DFT-HSE06 run on In3AlAs4 (P-43m), Na on Al's site, an ordered alloy, with the pure elements as reservoirs (remark: not checked against measurements) finished: formation energy with Fermi level in mid gap = 2.69 eV, most stable charge with Fermi level in mid gap = -2 e, formation energy with Fermi level at valence band top (charge 0) = 2.86 eV, formation energy with Fermi level at valence band top (charge -2) = 3.72 eV
scalar-relativistic CCSD(T) run on an isolated pair of neutral Y and Xe atoms, lowest electronic state found, head-on collision, by centre-of-mass energy (remark: not checked against measurements; less sure, as one determinant describes the pair poorly) finished: distance of closest approach (at 10 eV) = 1.991 Å